Calculated properties

## ordered Hf0.5Ti0.5N (I41/amd), neutral vacant Hf site (Va_Hf), 32-atom simulation cell
revTPSS results
density of states within about 0.4 eV of the Fermi level: 0.370 states/eV per atom

## SnCu3 (P63/mmc), substitutional Au impurity at the Sn site (Au_Sn), 1 out of 6
DFT-r2SCAN results
density of states within about 0.4 eV of the Fermi level: 0.280 states/eV per atom

## Sc2RhGa8 (P4/mmm), neutral Ga vacancy (site 1 of 3), 33-atom cell
r2SCAN+D3(BJ)-ATM results
density of states within about 0.4 eV of the Fermi level: 0.297 states/eV per atom

## PtTaTe5 (Cmcm)
rVV10 results
density of states within about 0.4 eV of the Fermi level: 0.317 states/eV per atom

## CuLaO3 (Imma), neutral vacant O site (Va_O) (6-fold site), 40-atom simulation cell
DFT-PBEsol results
density of states within about 0.4 eV of the Fermi level: 0.283 states/eV per atom

## delta-MoN (P63mc), substitutional Ir impurity at the Mo site (Ir_Mo) (site 1 of 2), 4.17% Ir doping
DFT-PBEsol results
density of states within about 0.4 eV of the Fermi level: 0.399 states/eV per atom

## TaMoSe3Te (Pmm2)
DFT-HSE06 results
density of states within about 0.4 eV of the Fermi level: 0.432 states/eV per atom

## Y6CSe5 (C2/m), neutral vacant Se site (Va_Se) (site 2 of 3), 36-atom simulation cell
DFT-r2SCAN results
density of states within about 0.4 eV of the Fermi level: 0.420 states/eV per atom

## TaRuCoZn (F-43m), Pt substituting for Ru, 1 in 8
DFT-r2SCAN results
density of states within about 0.4 eV of the Fermi level: 0.424 states/eV per atom

## VZr4CN4 (P1)
v2-sregTM results
density of states within about 0.4 eV of the Fermi level: 0.401 states/eV per atom

## Mo5W7 (Cmmm), neutral vacant W site (Va_W) (site 1 of 3), 24-atom simulation cell
r2SCAN+SOC results
density of states within about 0.4 eV of the Fermi level: 0.522 states/eV per atom

## InCuAgPd2 (R3m), neutral Ag-on-In antisite (Ag_In), 35-atom simulation cell
DFT-PBEsol results
density of states within about 0.4 eV of the Fermi level: 0.566 states/eV per atom

## Zr2InC (R-3m), neutral Zr-on-In antisite, 52-atom cell
DFT-r2SCAN results
density of states within about 0.4 eV of the Fermi level: 0.406 states/eV per atom

## ordered Mg0.75Zn0.25Pt (I4/mmm), neutral Mg-on-Zn antisite (Mg_Zn), 32-atom simulation cell
DFT-r2SCAN results
density of states within about 0.4 eV of the Fermi level: 0.232 states/eV per atom

## Ta3Sr2NaO9 (P-3m1), neutral vacant Ta site (Va_Ta) (site 1 of 2), 30-atom simulation cell
DFT-r2SCAN results
density of states within about 0.4 eV of the Fermi level: 0.363 states/eV per atom

## ordered Hf0.5Zr1.5Ti2Al3 (Imm2)
TM results
density of states within about 0.4 eV of the Fermi level: 0.654 states/eV per atom

## HfZr2TiTe8 (P2/m)
rev-vdW-DF2 results
density of states within about 0.4 eV of the Fermi level: 0.399 states/eV per atom

## A15 PdV3 (Pm-3n)
DFT-HSE06 results
density of states within about 0.4 eV of the Fermi level: 0.905 states/eV per atom

## ZnCo2Ge (P4/mmm), substitutional Cu impurity at the Co site (Cu_Co), 1 out of 16
DFT-r2SCAN results
remark: doubtful: the cells may be in different spin or electronic states, so their differences needn't come from the stated change
density of states within about 0.4 eV of the Fermi level: 0.466 states/eV per atom

## Fe5Al (C2/m)
DFT-HSE06 results
density of states within about 0.4 eV of the Fermi level: 0.322 states/eV per atom
spin polarisation near the Fermi level: -26.30 %
largest spin moment on one atom: 3.004 μB

## Ga3Ir2Ba (Cmcm), substitutional In impurity at the Ga site (In_Ga) (6-fold site), 1 out of 12
DFT (LDA) results
density of states within about 0.4 eV of the Fermi level: 0.432 states/eV per atom

## Ta2MoW2CrN6 (C2/m)
DFT-PBEsol results
density of states within about 0.4 eV of the Fermi level: 0.419 states/eV per atom
energy of mixing from Ta2Mo3CrN6 and Ta2W3CrN6 in the C2/m structure: 2.711 meV/atom

## InTiHf2C (P4/mmm), neutral Ti-on-In antisite (Ti_In), 30-atom simulation cell
mTASK results
density of states within about 0.4 eV of the Fermi level: 0.566 states/eV per atom

## TiSi2 (P3212), substitutional Ga impurity at the Ti site (Ga_Ti), 1 out of 9
DFT-r2SCAN results
density of states within about 0.4 eV of the Fermi level: 0.364 states/eV per atom